When Ta7Se12 (C2/m) is calculated with rVV10, the volume is 22 Å³ per atom.
We ran r2SCAN on Al at the Mg position in orthorhombic ordered Mg0.25Zn0.75O (Cmcm, No. 63) (1/4 substitution) and found that its lattice constant a is 7.840 Å, its lattice constant b is 7.757 Å, its lattice constant c is 6.486 Å, its mean distance from the doped site to its 4 nearest neighbours is 1.792 Å and its change in volume per atom is -0.093 %.
When monoclinic hafnium tantalum molybdenum carbide (HfTa2MoC4) (C2/m, No. 12) is calculated with PET-OMAD-S (machine-learned potential), the volume is 11 Å³ per atom.
When Y at the Au position in tetragonal intermetallic Nb3Au2 (I4/mmm, No. 139) (1/10 substitution) is calculated with LDA (remark: doubtful: it includes the strain energy of another functional's geometry), the substitution energy is 0.6 eV.
We ran PET-MAD-S 1.6 (machine-learned potential) on tetragonal strontium lead selenide (SrPbSe2) (P4/mmm, No. 123) (remark: without LO-TO splitting) and found that its highest zone-center phonon is 154 cm⁻¹.
We ran r2SCAN on rhombohedral magnesium nickel oxide (Mg3Ni5O8) (R-3m, No. 166) (remark: not the ground state) and found that its lattice constant a is 5.937 Å and its lattice constant c is 14.42 Å.
When monoclinic strontium calcium copper oxide (Sr2CaCu3O6) (C2/m, No. 12) is calculated with PBEsol, the formation energy is -1.8 eV per atom.
When the (110) tetragonal intermetallic Fe2Pt5Ni3 surface (P4/mmm, No. 123) (film thickness 7.6 Å) is calculated with EAM (force field), the surface energy is 2.6 J/m².
We ran PET-OMat-S (machine-learned potential) on tetragonal intermetallic CaPd2InGa (P4/nmm, No. 129) and found that its elastic constant C44 is 21.63 GPa, its Poisson's ratio (Hill average) is 0.394, its longitudinal speed of sound in a polycrystal is 3.760 km/s, its transverse speed of sound in a polycrystal is 1.571 km/s and its elastic Debye temperature is 191.8 K.
We ran LDA on W at the Hf position in CdI2-type hafnium(IV) telluride (1/9 substitution) (remark: doubtful: it includes the strain energy of another functional's geometry) and found that its substitution energy is 3.1 eV.
When Re at the Bi position in rhombohedral GeBi2Te4 (R-3m, No. 166) (1/8 substitution) is calculated with r²SCAN+rVV10, the substitution energy is 2.5 eV.
We ran HSEsol on orthorhombic ytterbium cobalt nickel silicide (Yb2CoNi3Si4) (C222, No. 21) and found that its magnetic moment is 0.2 μB per atom.
When the (110) tetragonal ordered InP0.5As0.5 surface (P4/mmm, No. 123) (film thickness 8.3 Å) is calculated with PBEsol, the work function is 4.8 eV.
We ran HSE06 on B at the C position (site 1 of 3) in hexagonal titanium tungsten aluminum carbide (Ti2W2AlC3) (P63mc, No. 186) (doped with 4.17% boron) and found that its density of states within about 0.4 eV of the Fermi level is 0.205 states/eV per atom.
We ran LC-ωPBE on tetragonal radium cadmium phosphide (RaCd2P2) (I4/mmm, No. 139) and found that its theoretical widest gap near the Fermi level is 5.065 eV and its theoretical gap between filled and empty levels is 5.065 eV.
We ran r²SCAN+rVV10 on the (10-11) rhombohedral intermetallic Ti4Ir2Co surface (R-3m, No. 166) (film thickness 10.9 Å) (remark: doubtful: the run may have ended in a false, metastable or unconverged electronic or spin state) and found that its density of states within about 0.2 eV of the Fermi level is 0.780 states/eV per atom, its spin polarisation near the Fermi level is 20.24 % and its largest spin moment on one atom is 1.356 μB.
We ran r2SCAN on Al at the Si position (site 2 of 4) in orthorhombic ordered Ge0.6Si0.4 (Imm2, No. 44) (1/20 substitution) and found that its substitution energy is 0.4 eV.
When monoclinic ordered Hf0.5Ti0.5Ge2 (C2/m, No. 12) is calculated with PBEsol, the lowest optical phonon at the zone centre (negative if imaginary) is 92.59 cm⁻¹.
When Pd2NiTe2 (Ibam) is calculated with r2SCAN, the formation energy is -0.3 eV per atom.
We ran r2SCAN on a (100)-oriented surface of tetragonal tungsten chromium boride (WCrB2) (I41md, No. 109) (film thickness 4.5 Å) (remark: doubtful) and found that its magnetic moment is 0.2 μB per atom.
When the (100) monoclinic intermetallic Ru2Rh3Pt4 surface (C2/m, No. 12) (film thickness 16.4 Å) is calculated with r2SCAN, the density of states within about 0.2 eV of the Fermi level is 1.353 states/eV per atom.
We ran HSE06+D3(BJ) on monoclinic vanadium tin sulfide (VSnS4) (C2/m, No. 12) (remark: doubtful: the cells may be in different spin or electronic states, so their differences needn't come from the stated change) and found that its theoretical band gap is 0.0 eV.
We ran HSE06 on the neutral Y vacancy (site 3 of 3) in monoclinic yttrium sulfide (Y5S7) (C2/m, No. 12) (36-atom supercell) and found that its density of states within about 0.4 eV of the Fermi level is 0.000 states/eV per atom.
We ran r2SCAN on the (11-20) surface of MgS2 (R-3m) (5.9 Å film) and found that its mean distance to the nearest neighbour is 2.222 Å, its distance between the film's outermost nuclei is 3.975 Å and its shortest distance between two atoms is 2.070 Å.